Calculated properties

DFT-r2SCAN predicts that Na substituting for Lu in M'-LuTaO4 (P2/c) (1 in 4) has a net spin moment of the cell of 2 μB and a largest spin moment on one atom of 0.429 μB.
HISS predicts that the (001) surface of Pb2SeTe (I41/amd) (9.4 Å film) has an electron affinity of 3.9 eV.
PBEsol+DMFT predicts that Co6Ga4SnGe3 (cobalt gallium tin germanide) (C2) has a largest lasting moment of a d shell in the paramagnet of 0.247 μB, a largest instantaneous moment of a d shell of 1.374 μB and a mass enhancement of the quasiparticles of 1.419.
N12-SX predicts that the (11-20) surface plane of FrScSe2 (francium scandium selenide) (P6_3/mmc) (t_film = 6.0 Å) has a theoretical smallest direct gap of 2.138 eV.